First-principles data

| compound | symmetry | theory | longest distance from Hf to its first shell of neighbours [Å] |
|---|---|---|---|
| ordered Hf0.4Ti0.6N | Immm | PBEsol | 2.239 |